MACE-MPA-0 (machine-learned potential) gives Al4AsN3 in P-43m a min. optical phonon freq. at Γ (imag. as negative) of 151.9 cm^-1.
r2SCAN meta-GGA gives TiNb2TaC4 in P2/m (+1.6% biaxial strain in the (010) plane) a d_max from Ta to its first coordination shell of 2.244 angstrom and a strain component in the direction normal to (010) of -0.875 %.
PBE+D3(BJ) gives ZrPtS2Se2 in C2/m (-1% biaxial strain in the (100) plane) a mean atomic volume of 21 Å³ per atom.
GLLB-SC gives SnGe7Se8 in Cm (+2.4% biaxial strain in the (001) plane, other dimensions held) (remark: doubtful: the k-points may have missed a band edge, or a crossing of bands) an effective mass of electrons of 0.60 m₀.
DFT (PBEsol) predicts that Hf3NiSi4 in Pm has a mean atomic volume of 16 Å³ per atom.
DFT-LDA predicts that Sn5C4Ge in R3m (at 10 GPa) has a mean atomic volume of 16 Å³ per atom.
r2SCAN meta-GGA gives B20 cobalt monosilicide in P2_13 a mass per unit volume of 6.864 g cm⁻³, a mean nearest-neighbour distance of 2.293 angstrom, a unit-cell parameter a of 4.383 angstrom and an average of the 7 shortest interatomic distances from the Co site of 2.348 angstrom. Experiment gives it a density of 6.582 g/cm³ (X-ray) and a = 4.447 Å (FeSi type (B20), X-ray diffraction).
SevenNet-0 (machine-learned potential) gives MgZnSnO4 in Imma a bulk elastic modulus of 134 GPa.
rev-vdW-DF2 gives hexagonal boron nitride (-0.75% biaxial strain in the (0001) plane) a unit-cell parameter a of 2.491 angstrom, a c lattice constant of 6.540 angstrom, a mass per unit volume of 2.345 g cm⁻³, a mean nearest-neighbour distance of 1.438 angstrom, a shortest B–neighbor distance in the first coordination shell of 1.438 angstrom and a d_max from B to its first coordination shell of 1.438 angstrom. In the lab, unstrained BN (hexagonal (h-BN), P63/mmc) shows a = 2.5, c = 6.66 Å. In the lab, unstrained BN (layered, graphite-like, P63/mmc) shows a density of 2.25 g/cm³.
PBEsol+D3(BJ) gives Cu2Zn3O5 in R3m a computed band gap of 0.0 eV.
DFT (PBE) predicts that BaAu4Bi2 in R-3m (+2% biaxial strain in the (0001) plane) has a strain component in the direction normal to (0001) of -2.072 %.
DFT-LDA gives Fe2P-type barium chloride a bulk elastic modulus of 45 GPa. In the lab, BaCl2 (Pnma) shows a bulk modulus of 47.2 GPa.